DFT results

Ti$_{3}$Ag$_{3}$Pt$_{2}$ in R-3m, superlattice with 2/2 periodicity | r2SCAN meta-GGA | calculated density: 10.79 g/cm^3 | mean nearest-neighbor separation: 2.718 Å | lattice parameter along the a axis: 5.698 Å | c lattice constant: 28.15 Å | avg. distance from Ti to its 12 NNs: 2.836 Å | avg. distance from Ag to its 12 NNs: 2.883 Å
LaPrFe2Ge6 in Pmn21, 2 + 2 superlattice | DFT (PBEsol) | net magnetic moment μ: 0.18 μB per atom
MoWPt$_{2}$Pd$_{2}$ in Pmm2, superlattice with 1/1 periodicity | DFT (PBEsol) | N(E) within ~0.4 eV of E$_{F}$: 0.573 states/eV per atom
ordered IrSn$_{0.5}$Ge$_{0.5}$ in P-3m1, superlattice with 2/2 periodicity | r2SCAN meta-GGA | calculated density: 13.37 g/cm^3 | mean nearest-neighbor separation: 2.609 Å | lattice parameter along the a axis: 3.836 Å | c lattice constant: 11.23 Å | avg. distance from Sn to its 6 NNs: 2.658 Å | avg. distance from Ge to its 6 NNs: 2.587 Å
Mn$_{2}$SSe$_{2}$, two-dimensional structure, parallel bilayer, Se-on-Se stacking | SOGGA | work function: 5.26 eV
TiNbC in P3m1, superlattice with 1/1 periodicity | optB88-vdW (remark: doubtful: it includes the strain energy of another functional's geometry) | E$_{f}$: -0.60 eV/atom
LiLuPdSi in F-43m | SevenNet-0 (machine-learned potential) | G$_{VRH}$: 9.38 GPa | VRH Young's modulus: 27.17 GPa | elastic modulus C$_{11}$: 91.03 GPa | elastic modulus C$_{12}$: 87.38 GPa | elastic modulus C$_{44}$: 23.23 GPa | frequency of the highest optical mode at Γ in the computed cell: 370.2 cm-1
Nb$_{2}$PN in P6$_{3}$/mmc | DFT (PBEsol) | lattice parameter along the a axis: 3.237 Å | c lattice constant: 11.52 Å | calculated density: 7.329 g/cm^3 | mean nearest-neighbor separation: 2.278 Å | avg. distance from N to its 6 NNs: 2.182 Å